First-principles data

V4Cr (space group R-3m), -3% uniaxial strain along [0001], other dimensions held by DFT (r2SCAN) → calculated Eg 0.00 eV
Hf3Ti3CoSeS (space group P-6), -1.6% equibiaxial strain in (0001) by hybrid DFT (HSE06) → calculated Eg 0.00 eV